crystal & symmetry & system & functional & mean separation ⟨d⟩ between silicon and its 8 closest neighbors [Å] \\
\hline
Fe4Co2SiGe & Pmn21, No. 31 & superlattice with a 2 + 2 repeat & r²SCAN & 2.423 \\